Computed values

We ran MACE-MPA-0 (machine-learned potential) on Cd4SiGeO8 (#216) and found that its compression modulus is 139 GPa. When GaAl2BN4 (#6) is calculated with optPBE-vdW (remark: without LO-TO splitting), the highest optical phonon frequency at Γ is 870 cm^-1.